{"formula": "monoclinic Ni7PtAl4", "sg": "Pm", "xc": "vdW-DF2", "remark": "doubtful: it includes the strain energy of another functional's geometry", "E_mix (ref. Ni2Al and Pt2Al, both Pnma) [meV atom⁻¹]": 3.396}
{"formula": "orthorhombic NiPtAl", "sg": "Pnma", "xc": "r2SCAN meta-GGA", "remark": "doubtful", "E_mix (ref. Ni2Al and Pt2Al, both Pnma) [meV atom⁻¹]": -53.94}